formula & space group & system & method & remark & result \\
\hline
a-InGaZnO$_4$ & - & Ga atom (bonded to 4 O; 2.33 Å from the defect) at interstitial H (charge +1; as a hydroxyl; nearest metals Ga at 2.3 Å, Zn at 2.5 Å, Zn at 2.5 Å, In at 2.6 Å and Zn at 2.7 Å) & r²SCAN & not checked against measurements; a learned potential made the glass; without the cell's charged background, about 0.2 eV higher per unit of positive charge; with the core hole its sign may differ & initial-state Ga 1s binding-energy shift (relative to its element's mean in the defect-free film) 0.16 eV; initial-state Ga 1s binding-energy shift (relative to the same atom without the defect) 0.15 eV \\
gaseous CuCp(thf)⁻ & - & doublet, in loosely held pieces, anion of: (cyclopentadienyl)(tetrahydrofuran)copper & ωB97X-D3(BJ) & the ion is at best metastable & Hirshfeld charge on the Cu atom -0.15 e; Hirshfeld spin population on the Cu atom 0.82 \\
ordered Ga$_{0.125}$Al$_{0.875}$N & Cm & nickel substituting for aluminum (Ni$_\text{Al}$), ordered compound, not a random alloy, Wyckoff site 2a, 4 × N at d$_{avg}$ = 1.90 Å & DD-RSH-CAM & this method missed its lab check on levels & emission width at 300 K (electron capture at charge 0) 0.66 eV \\
organosilicate glass (SiCOH) with two methyl groups to three Si (modelled as Si27C18O45H54) & - & reaction Si-O + HBr → Si-Br + H-O of one molecule with one Si-O bond, at one 1.65 Å bond picked for a low transition state, with the attacked Si bonded to 3 O and 1 C, and the leaving O to 2 Si at an angle of 127° to the bond, before the molecule comes & r2SCAN+rVV10 & the glass is a bond-switching model & Bader charge of the attacked Si 3.14 e; Bader charge of the leaving O -1.65 e \\
reaction (MeCp)* → cyclo[C(CH2)CHCHCHCH]* + H* on Sc/Si-terminated ScSi(010) (axes c < a < b) & - & - & harmonic transition-state theory on rev-vdW-DF2 & this method missed its lab check on barriers & log10 of the forward rate constant in s⁻¹ (200 °C) 4.3; log10 of the forward rate constant in s⁻¹ (300 °C) 5.8; log10 of the forward rate constant in s⁻¹ (400 °C) 6.9; log10 of the backward rate constant in s⁻¹ (300 °C, per site at unit coverages) 4.8 \\
reaction Ta(CH3C(CH2)(CH3)N)(N(CH3)2)3* → Ta(N(CH3)2)3* + CH3C(CH2)(CH3)N* on Si-terminated TaSi2(10-12) & - & - & rev-vdW-DF2 & this method puts whole depositions too far uphill & reaction energy (each species adsorbed separately) -1.46 eV \\
H interstitial in amorphous In-Ga-Zn-O (In:Ga:Zn = 2:2:1) & - & H attached to both Zn (1.68 Å) and Ga (1.69 Å), 2.56 Å from the closest O, charge state q = -1 & r²SCAN & a learned potential made the glass; this method's wavenumbers just missed their lab check & highest harmonic wavenumber of H 1587 cm-1; Bader charge of H -0.43 e \\
beta-Si$_3$N$_4$ & P6$_3$/m & vacancy on the silicon sublattice (V$_\text{Si}$), charge -3, spin 1/2, about Cs symmetry, nucleus: Si with 4 N at 1.66 to 1.76 Å, 3.7 Å from the atom with the most spin, mean of 2 alike & PBEsol on HSE06 geometries & - & net spin on the atom (in its Voronoi cell) 0.012 electrons \\